{"compound": "Al(CH3)ClF adsorbed on Al-terminated D023-ZrAl3(110)", "method": "rev-vdW-DF2", "Al-Cl bond length within the adsorbate [Å]": 2.40, "Al-F bond length within the adsorbate [Å]": 1.87}